DD-PBE0 on HSE06 geometries gives a Co interstitial defect in diamond cubic elemental silicon [Fd-3m] (charge +1, spin 1, about Td symmetry, nucleus: Si with 4 Si at 2.35 to 2.36 Å, 4.52 Å from the atom with the most spin, mean of 12 alike) a spin-up minus spin-down electron count in the atom's Voronoi cell of 0.009 electrons. DD-PBE0 on HSE06 geometries gives a H interstitial defect paired with a B-for-Si substitution in low quartz (silicon(IV) oxide) (charge +1, spin 1/2, about C1 symmetry, nucleus: Si with 4 O at 1.60 to 1.65 Å, 3.39 Å from the atom with the most spin) (remark: HSE06, which gave the structure, may spread the hole too far) a spin-up minus spin-down electron count in the atom's Voronoi cell of -0.001 electrons. DD-PBE0 on HSE06 geometries predicts that an In-for-Hf substitution in m-hafnium(IV) oxide (charge +1, spin 1, about C1 symmetry, nucleus: In with 7 O at 2.08 to 2.50 Å, part of the defect, 2.21 Å from the atom with the most spin) (remark: a lower, rearranged state exists) has a spin-up minus spin-down electron count in the atom's Voronoi cell of -0.002 electrons. HSE06 predicts that a H interstitial defect paired with a H interstitial defect in beta-trisilicon tetranitride [P63/m] (charge -1, spin 1/2, about Cs symmetry, nucleus: Si with 4 N at 1.74 to 1.85 Å, with the most spin, mean of 2 alike) (remark: this charge is never the stable one) has a spin-up minus spin-down electron count in the atom's Voronoi cell of 0.244 electrons, a s contribution to the site's PAW-sphere spin magnetisation of 0.010 electrons, a spin-up minus spin-down p occupation in the atom's PAW sphere of 0.061 electrons and an atomic d spin population ρd (PAW sphere) of 0.038 electrons.